First-principles data

1. amorphous SiCN:H dielectric whose H atomic fraction is 39% (represented by Si₃₆N₂₂C₂₈H₅₄), one triplet O2 molecule, transition state at a single cell's bottleneck: centre to nearest atom of the empty glass 1.9 Å, shortest guest–glass separation O···H 2.30 Å: r2SCAN+rVV10 (remark: the glass is a bond-switching model; the search can miss sites where the gas takes an electron or reacts) harmonic wavenumber of the guest with the glass held still (highest mode) 1620 cm-1, harmonic wavenumber of the guest with the glass held still (2nd highest mode) 160 cm-1, harmonic wavenumber of the guest with the glass held still (3rd highest mode) 140 cm-1, harmonic wavenumber of the guest with the glass held still (4th highest mode) 80 cm-1, harmonic wavenumber of the guest with the glass held still (5th highest mode) 70 cm-1
2. gas-phase reaction Ca(dmap)2 + H2O → Ca(OH)(dmap) + Hdmap, dmap: 1-dimethylamino-2-propoxo: PBE0-D3(BJ) (remark: not checked against measurements; the saddle lies below the separated products; the reactants first form a complex; the barrier from the reactants' complex may be much higher) activation enthalpy at 298 K (one step, from separated reactants) -97.0 kJ/mol, activation entropy at 298 K and 1 bar (one step, from separated reactants) -165 J/(mol K)
3. an isolated pair of neutral Cr and Cu atoms, lowest electronic state found, relative to the separate atoms: scalar-relativistic CCSD(T) (remark: not checked against measurements) interaction energy (1.5 Å apart) 7.168 eV, interaction energy (1.8 Å apart) 0.772 eV, interaction energy (2 Å apart) -0.746 eV, interaction energy (2.2 Å apart) -1.349 eV
4. gas-phase reaction Ga(acnac)3 → Ga(acnac)2 + acnac, acnac: 4-methylamino-3-penten-2-onato: a collision-limit estimate on PBE0-D3(BJ) (remark: not checked against measurements) log10 of an upper bound on the high-pressure rate constant in s⁻¹ (200 °C) -15.0, log10 of an upper bound on the high-pressure rate constant in s⁻¹ (300 °C) -8.5, log10 of an upper bound on the high-pressure rate constant in s⁻¹ (400 °C) -4.0
5. the reaction NiF* → Ni* + F* on Ni/Si-terminated NiSi(111): harmonic transition-state theory on optB88-vdW//rev-vdW-DF2 (remark: the same calculation in rev-vdW-DF2 missed its lab check on barriers; no saddle was found on the path) log10 of the backward rate constant in s⁻¹ (300 °C, per site at unit coverages) 4.7
6. tetragonal (P42/nmc) Hf0.5Zr0.5O2 with Mn on 6.25% of the cation sites and compensating vacancies on 3.12% of the O sites, stress-free, one quasi-random Hf15Zr15Mn2O62 cell: r2SCAN meta-GGA (remark: not checked against measurements) shortest edge of the pseudocubic cell 5.083 Å, middle edge of the pseudocubic cell 5.085 Å, longest edge of the pseudocubic cell 5.178 Å
7. the transition state of the gas-phase reaction Si(CH3)3(OCH3) + Si(CH3)(OSiH3)3 → Si(CH3)4 + Si(OCH3)(OSiH3)3, singlet path; second reactant: a molecular model of a methyl; surface modeled: a low-k organosilicate: ωB97X-D3(BJ) Si-O distance (forming bond) 1.77 Å, Si-O Mayer bond order (forming bond) 0.79
8. one added water molecule (whole or as two hydroxyls) in amorphous Ga-Zn oxide (Ga:Zn = 2:1), at a site beside a void where it rests at charge 0 as two hydroxyls, with O bonded to Ga at 1.88 Å, Ga at 1.95 Å, and O bonded to Ga at 1.83 Å: HISS (remark: a learned potential made the glass; not checked against measurements, and a related check on crystals missed; one site in one model; includes a lasting rearrangement of the glass) energy as two hydroxyls less that as the whole molecule -0.42 eV
9. YAl₃N₄ in Cm, No. 8, Ni interstitial defect, alloy with an ordered atomic arrangement: HSE06 hybrid DFT (remark: a lower state may be missing; a further charge may be stable; this method missed its lab check) highest stable charge 2 e, lowest stable charge 0.00 e
10. the product complex of the gas-phase ligand exchange Rh(CH2CHCH2)3 + AlI3 → Rh(CH2CHCH2)2I + Al(CH2CHCH2)I2, singlet: PBE0-D3(BJ)//ωB97X-D3(BJ) (remark: not checked against measurements) enthalpy at 298 K relative to the separated reactants -111.4 kJ/mol
11. gaseous WOI⁻, triplet, anion of: iodooxotungsten: r2SCAN-D4//ωB97X-D3(BJ) (remark: the singlet is spin-contaminated, so the true gap is probably about twice this; a ground state's spin is unsure) electronic energy of the singlet relative to the triplet -0.04 eV
12. one ruthenium atom on free-standing monolayer 1H-WSe₂ with one tungsten vacancy: r2SCAN+rVV10 (remark: not checked against measurements; the saddle is unconfirmed; leaving the opening costs more) barrier to pass through the sheet from its deepest site 5.76 eV